r2SCAN + SOC predicts that Ga2S3 (Cm) has a carrier concentration n = p in the undoped material at 900 K of 6.2e+14 per cm³. r2SCAN + SOC gives Ge5Te4Se (C2/m) (remark: The undoped crystal's own electrons and holes change the coefficient by 10 μV/K or more up to 10¹⁸ per cm³ at 300 K, up to 10¹⁹ at 600 K and up to 10²⁰ at 900 K, and the second set's often at heavier doping and lower temperature too. Those values hang on the gap, and on giving electrons and holes the same relaxation time. r2SCAN usually makes a gap too narrow. HSE06 gives these bands a gap of 0.27 eV) a carrier concentration n = p in the undoped material at 900 K of 3.1e+19 per cm³. HSE06 + SOC predicts that SrYAgSe3 (Cmcm) has a carrier concentration n = p in the undoped material at 900 K of 1.7e+14 per cm³. r2SCAN + SOC gives BaSrTiSe4 (P21/m) a carrier concentration n = p in the undoped material at 900 K of 1.3e+15 per cm³. HSE06 + SOC predicts that Se2S (P21) has a carrier concentration n = p in the undoped material at 900 K of 3.6e+14 per cm³. r2SCAN + SOC gives C14H16N2O8Zn (P-1) a carrier concentration n = p in the undoped material at 900 K of 1.4e+15 per cm³. HSE06 + SOC gives AgPdRhO4 (Imma) a carrier concentration n = p in the undoped material at 900 K of 2.8e+17 per cm³.